Computed values

According to HSE06//r2SCAN+rVV10, HF-loaded (6.1 per nm²) GaN(10-10) with one NH2 bound to each top Ga and one H bound to each top N (periodic surface cell, 0.99 nm² in area) has a ΔV_vac relative to the unmodified surface, referenced to the bulk-like potential in the slab interior of 0.30 eV.
At the r2SCAN+rVV10 level, initially clean Ge(100)-p(2×2) with buckled dimers after adsorption of 6.3 N atoms per nm² (periodic surface cell, 1.28 nm² in area) (remark: a rebuilt layer, which a real surface needn't reach; this method missed its lab check on level shifts) shows a ΔV_vac relative to the unmodified surface, referenced to the bulk-like potential in the slab interior of 0.07 eV.
According to RPBE//r2SCAN+rVV10, adatom–rest-atom Si(111)(2×2) dosed from the pristine state to 5.9 adsorbed HCl per nm² (periodic surface cell, 1.53 nm² in area) (remark: a rebuilt layer, which a real surface needn't reach; r2SCAN+rVV10 missed its lab check on level shifts) has a ΔV_vac relative to the unmodified surface, referenced to the bulk-like potential in the slab interior of 0.39 eV.